ordered AlP0.8Sb0.2(010) (space group No. 8) (slab thickness = 7.9 Å) was studied in hybrid DFT (HSE06), where its CBM depth below vacuum equals 4.12 eV.

SnCdNa2S4(100) (space group No. 82) (slab thickness = 6.4 Å) was studied in sX-LDA, where its CBM depth below vacuum equals 3.98 eV.

ordered K0.5Na0.5TlO(010) (space group No. 8) (slab thickness = 7.1 Å) was studied in HISS, where its CBM depth below vacuum equals 2.01 eV.

TiBaSe3(11-20) (space group No. 156) (slab thickness = 9.0 Å) was studied in hybrid DFT (HSE06), where its CBM depth below vacuum equals 2.86 eV.